DFT results

| Formula | Space group | Case | Method | Remark | Result |
|---|---|---|---|---|---|
| single Y atom on freestanding 1T-SnS2 monolayer with one S vacancy in the top S layer | - | - | r²SCAN+rVV10 | this method missed its lab check; a lower state that displaces an atom of the sheet isn't counted | binding energy (at its deepest site, against the free atom, positive if bound) 6.93 eV; energy relative to bulk Y (at its deepest site) -2.59 eV; energy relative to an adatom on the pristine sheet (at its deepest site) -1.03 eV |
| nickel monosilicide | Pnma, #62 | As_Si + H_i defect complex, MnP-type structure, 96-site supercell, separation 2.61 Å, 2 shared host neighbours, H with 3 Ni and 2 Si neighbours | PBEsol on rescaled r²SCAN geometries | not checked against measurements | binding energy (positive if they attract) -0.049 eV |
| Ta adatom on free-standing O-doped 1H-MoTe2 monolayer (one upper-face Te replaced by O) | - | - | RPBE on r²SCAN+rVV10 geometries | the same calculation in r2SCAN+rVV10 missed its lab check | binding energy (at its deepest site, against the free atom, positive if bound) 5.70 eV; energy relative to an adatom on the pristine sheet (at its deepest site) -4.03 eV |
| Nb adatom on free-standing 1H-phase MoS2 monolayer with three missing S columns about a single ring | - | - | HSE06+rVV10 on r²SCAN+rVV10 geometries | the same calculation in r2SCAN+rVV10 missed its lab check | binding energy (at its deepest site, against the free atom, positive if bound) 7.10 eV; energy relative to the free atom (at the transition state for passing through) -4.77 eV; energy relative to an adatom on the pristine sheet (at its deepest site) -4.42 eV; energy relative to an adatom on the pristine sheet (at the transition state for passing through) -2.09 eV |
| ruthenium metal | P63/mmc, #194 | Ti_Ru + B_i defect complex, 96-atom host supercell | r2SCAN | not checked against measurements | binding energy (of the most stable configuration found, positive if they attract) 0.162 eV |
| cobalt | Fm-3m, #225 | interstitial N-N pair, supercell: 108 sites, separation: 4.31 Å, shared host neighbors: none, Co neighbors of each N: 6 | PBEsol on rescaled r²SCAN geometries | not checked against measurements | binding energy (positive if they attract) -0.066 eV |
| Mo | Im-3m | F-H pair (F off-centre on a vacant Mo site and interstitial H), 108-site supercell, 2.66 Å apart, sharing 2 host neighbours, F beside 5 Mo, H beside 4 Mo | RPBE on rescaled r²SCAN geometries | not checked against measurements; may include binding to the vacancy beside F; the interaction reaches far, so further shells and periodic images may matter | binding energy (positive if they attract) 0.083 eV |
| one H atom on free-standing graphene with a trivacancy | - | - | HSE06-D3(BJ) on r²SCAN+rVV10 geometries | barely checked against measurements | binding energy (at its deepest site, against the free atom, positive if bound) 4.99 eV; energy relative to ½ H2 (at its deepest site) -2.73 eV; energy relative to an adatom on the pristine sheet (at its deepest site) -4.22 eV |
| copper | Fm-3m, #225 | pair of substitutional magnesium atoms on the Cu sublattice, 108-atom host supercell | PBEsol on rescaled r²SCAN geometries | the same calculation in r2SCAN missed its lab check on indium's pairs in Cu and Ag | binding energy (of the most stable configuration found, positive if they attract) 0.030 eV |
| Pb single atom on freestanding 1H-MoS2 (monolayer) with a 21.8° tilt grain boundary of 5-7 dislocation cores and Mo-Mo bonds | - | - | r²SCAN+rVV10 | this method missed its lab check | binding energy (at its deepest site, against the free atom, positive if bound) 3.49 eV; energy relative to the free atom (at the transition state for passing through) 1.02 eV; energy relative to bulk Pb (at its deepest site) -0.39 eV; energy relative to bulk Pb (at the transition state for passing through) 4.12 eV; energy relative to an adatom on the pristine sheet (at its deepest site) -2.38 eV; energy relative to an adatom on the pristine sheet (at the transition state for passing through) 2.13 eV |
| single F atom on free-standing 1L h-BN with a 21.8° 5–7 tilt grain boundary and B–B bonds | - | relaxed defect asymmetric between its two sides, one designated the upper | rev-vdW-DF2 on r²SCAN+rVV10 geometries | barely checked against measurements | binding energy (at its deepest site, against the free atom, positive if bound) 3.51 eV; energy relative to ½ F2 (at its deepest site) -2.33 eV; energy relative to an adatom on the pristine sheet (at its deepest site) -1.42 eV |
| aluminum | Fm-3m, #225 | interstitial oxygen paired with off-centre substitutional sulfur on the aluminum site, 108-site supercell, O–S distance 4.99 Å, no shared host neighbors, O coordinated by 4 Al and S by 5 Al | PBEsol on rescaled r²SCAN geometries | not checked against measurements; may include binding to the vacancy beside S; may not be converged with the k-mesh | binding energy (positive if they attract) 0.076 eV |
| Cd adatom on a free-standing 1H-MoTe2 monolayer containing a single top-layer Te vacancy | - | - | RPBE on r²SCAN+rVV10 geometries | the same calculation in r2SCAN+rVV10 missed its lab check | binding energy (at its deepest site, against the free atom, positive if bound) 0.23 eV; energy relative to the free atom (at the transition state for passing through) 2.93 eV; energy relative to an adatom on the pristine sheet (at its deepest site) -0.37 eV; energy relative to an adatom on the pristine sheet (at the transition state for passing through) 2.79 eV |
| Rh | Fm-3m | Cl-O pair (Cl on Rh's site and interstitial O), 108-site supercell, 2.30 Å apart, sharing no host neighbours, O beside 3 Rh | PBEsol on rescaled r²SCAN geometries | not checked against measurements; the interaction reaches far, so further shells and periodic images may matter | binding energy (positive if they attract) 1.112 eV |
| one Zr atom on free-standing monolayer 1H-WS2 with two neighbouring S vacancies in the upper face | - | - | RPBE on r²SCAN+rVV10 geometries | the same calculation in r2SCAN+rVV10 missed its lab check | binding energy (at its deepest site, against the free atom, positive if bound) 5.74 eV; energy relative to the free atom (at the transition state for passing through) -0.71 eV; energy relative to an adatom on the pristine sheet (at its deepest site) -3.99 eV; energy relative to an adatom on the pristine sheet (at the transition state for passing through) 1.05 eV |
| one Si atom on free-standing monolayer h-BN with a four-atom hole (one B and its three neighbours) | - | - | rev-vdW-DF2 on r²SCAN+rVV10 geometries | barely checked against measurements | binding energy (at its deepest site, against the free atom, positive if bound) 2.64 eV; energy relative to an adatom on the pristine sheet (at its deepest site) -1.87 eV |